Computed values

The reaction N2H4 → NHNH2* + H* (dissociative adsorption) on pristine amorphous InGaZnO₄ (1.16 nm² surface cell) was studied in transition-state theory on RPBE//r2SCAN+rVV10 (remark: r2SCAN+rVV10 missed its lab check on barriers; a lower path may exist; one patch of a glass that a learned potential made), where its decadic logarithm of the unimolecular rate constant (s⁻¹) for reaction of the adsorbed complex at 100 °C equals -0.5, its decadic logarithm of the unimolecular rate constant (s⁻¹) for reaction of the adsorbed complex at 200 °C equals 2.3, its decadic logarithm of the unimolecular rate constant (s⁻¹) for reaction of the adsorbed complex at 300 °C equals 4.2 and its decadic logarithm of the unimolecular rate constant (s⁻¹) for reaction of the adsorbed complex at 400 °C equals 5.5.
Within r2SCAN meta-GGA, migration of the boron interstitial in Si₂N₂O (Cmc2₁) (path: the lowest for long-range travel along one line, charge +3) (remark: a rival form or path lies close; not checked against measurements) is found to have a migration volume (positive if pressure raises the barrier) of -2.2 Å^3, a slope of migration energy vs. tensile biaxial strain in the (001) plane of -90 meV/% and a strain derivative of the migration barrier for uniaxial stress along [100] (tensile strain positive) of -130 meV/%.
Within ωB97M-V/SMD//B3LYP-D4, the aqueous cleavage of the Si-O bond of Si(OH)3-OB(OH)3⁻ (a cluster model of borosilicate glass) by H2F3⁻ (3 further explicit waters, etchant at 1 mol/L, associative path) (remark: this method missed its lab check; continuum solvation is poor at so high a charge) is found to have a gas-phase electronic component of the free-energy barrier at 25 °C of 8.5 kJ mol⁻¹, a ΔΔG‡_solv (continuum model, 25 °C) of 25.3 kJ mol⁻¹, a zero-point energy contribution to the Gibbs free energy of activation at 25 °C of 4.1 kJ mol⁻¹, a ΔH‡_thermal (25 °C, excl. ZPE) of -2.6 kJ mol⁻¹ and a -TΔS term in the Gibbs free energy barrier at 25 °C of 7.3 kJ mol⁻¹.
An interstitial nitrogen atom in bixbyite In₂O₃ (Ia3̄) (spin-polarized, total moment 1 μB at charge state +4 and 0 μB at charge state +3, not the lowest-energy structure but a metastable one at charge state +3) was studied in DD-r2SCAN + one-dimensional multiphonon theory with HSE06 coupling (remark: the same atoms are lower as another defect; the carrier changes its orbital on the way; near or past the s-wave limit, so it only shows fast capture; such values missed their lab check badly, and real capture can be far faster), where its direct multiphonon electron capture cross-section at 300 K, charge state +4 equals 6.7e-14 cm².
Within r2SCAN+rVV10, the reaction P-O + H2S → P-SH + H-O of one molecule with one P-O bond in P-doped amorphous SiO2 (PSG) with eight Si atoms for every P atom (simulation cell Si₃₂P₄O₇₄) (at one 1.56 Å bond picked as typical, with the attacked P bonded to 4 O, and the leaving O to 1 P and 1 Si at an angle of 153° to the bond, before the molecule comes) (remark: the glass is a bond-switching model) is found to have a Bader atomic charge Q of the attacked phosphorus centre of 3.76 e and a net atomic charge of the leaving O from Bader analysis of -1.61 e.
Within r2SCAN meta-GGA, cleavage along the (100) plane of KTaO₃ (Pm3̄m) (cubic perovskite, cut between planes 2.00 Å apart, K–O-terminated on one side and Ta–O-terminated on the other) is found to have an unrelaxed separation energy at an opening displacement of 1.4 Å of 2.969 J/m^2, an unrelaxed separation energy at an opening displacement of 1.9 Å of 3.419 J/m^2, an unrelaxed separation energy at an opening displacement of 2.6 Å of 3.684 J/m^2 and an unrelaxed separation energy at an opening displacement of 3.6 Å of 3.807 J/m^2.
Within DD-RSH-CAM, a cadmium atom occupying a barium lattice site in rhombohedral BaTiO₃ (remark: the carriers may be the host's own; a charge may not be stable) is found to have a trap level Et − Ev (2+/4+) of 1.37 eV, a trap depth Ec − Et (2+/4+) of 3.83 eV, a trap level Et − Ev (0/2+) of 1.61 eV and a trap depth Ec − Et (0/2+) of 3.58 eV.
ZrO₂ in the tetragonal P42/nmc phase with 6.25% calcium and 12.5% tantalum substitution on the cation sublattice (relaxed lattice parameters and positions (zero stress), one Zr₂₆Ta₄Ca₂O₆₄ SQS, no configurational averaging) was studied in r2SCAN+rVV10 (remark: not checked against measurements; the cell is held, and may deform if free), where its mean electronic dielectric constant equals 5.09.
Within r2SCAN+rVV10, zinc cluster containing 4 atoms on alpha-cristobalite SiO₂(101), single silanol density 4.9 per nm² (lowest-energy isomer identified, without surface reaction) (remark: this method missed its lab check) is found to have an Eb/n relative to isolated adatoms (positive = attractive) of 0.34 eV, a ΔE for detaching one adatom to infinite separation on the surface of 0.87 eV, a formation energy per atom with respect to bulk metal of 1.19 eV, an energy released per atom on forming the adsorbed cluster from free gas-phase atoms (positive if exothermic) of 0.50 eV and a fragmentation energy, N → 2 + 2 atoms, both fragments adsorbed of 1.07 eV.
The reaction O-H* + Ta(NtBu)(NEt2)3 → O-Ta(NtBu)(NEt2)2* + HNEt2 (first ligand exchange) on OH-covered a-HfO₂ with 6.7 OH nm⁻² (surface cell area 1.19 nm²) was studied in rev-vdW-DF2//r2SCAN+rVV10 (remark: r2SCAN+rVV10 missed its lab check on barriers; a barrierless path may exist; crowded by its periodic images; one patch of a glass that a learned potential made; other bonds change too), where its Eb,rev referenced to the adsorbed products equals 0.81 eV.
Within r2SCAN meta-GGA, migration of the vanadium interstitial in Ti₅Si₃ (P6₃/mcm) (remark: not checked against measurements) is found to have a diffusion barrier along [001] of 0.31 eV, an activation energy for migration in three dimensions of 2.18 eV and a formation energy of the highest transition state for V migration, referenced to bulk V of 2.86 eV.
Within ωB97M-V/SMD//B3LYP-D4, the first transition state in the aqueous cleavage of the In-O bond of [In(OH)3-OSi(OH)3]⁻ (a cluster model of a silicate of In) by H2O2 (keeping its O-O bond) (3 further explicit waters, etchant at 1 mol/L, a path on which the metal first binds the new group; at this point: In-O forms) is found to have a WBI of the In–O bond to the leaving group of 0.39.
Within RPBE, yttrium diffusion in bulk face-centered cubic rhodium (remark: the same calculation in r2SCAN missed its lab check) is found to have a sum of migration energy and any defect formation energy of 2.90 eV.
An O atom (bonded to 2 In, 1 Ga and 1 Zn; 2.98 Å from the defect) at interstitial H (charge -1; as a hydroxyl; nearest metals In at 2.6 Å, In at 2.6 Å, Ga at 2.7 Å, Ga at 2.8 Å and Ga at 3.0 Å) in a-InGaZnO (In:Ga:Zn = 1:2:1) was studied in r2SCAN meta-GGA (remark: such values missed their lab check; a learned potential made the glass; metals trap two of the electrons, and in HSE06 such forms are almost never as stable as charge +1; includes a lasting rearrangement of the glass), where its ¹⁷O NMR quadrupolar coupling parameter C_Q equals -2.38 MHz and its electric-field-gradient (EFG) asymmetry η equals 0.86.
An In atom (bonded to 5 O at 2.04 to 2.38 Å) in a-InGaZnO (In:Ga:Zn = 2:3:1) (defect-free, melt-quenched sample 5) was studied in r2SCAN meta-GGA (remark: such values missed their lab check, which had only other elements; a learned potential made the glass; the sign means little, as η is near 1), where its nuclear quadrupole interaction constant C_Q(¹¹⁵In) equals -241 MHz and its electric-field-gradient (EFG) asymmetry η equals 0.90.
Within r2SCAN+rVV10, a C atom (bonded to O and 2 C) of intact adsorbed acetylacetone (enol) on (0001) face of wurtzite-structure ZnO after hydroxylation, carrying 5.6 OH bridges per nm² (0.92 nm⁻² coverage) (remark: the slab has an unscreened polarization field; at best metastable, as a reacted form is lower; a bond of the surface opens) is found to have a d_C-O of 1.28 Å, a shortest C–C bond of 1.42 Å, a longest C–C bond of 1.50 Å and a Δz above the uppermost heavy atom of the adsorbate-free surface of 1.2 Å.